crystal; symmetry; method; Sr-site bond distance averaged over the first neighbor shell [Å]
TlSrFCl2; P21/m; r²SCAN+rVV10; 2.294
Sr3CoO6; C2/m; r2SCAN; 2.666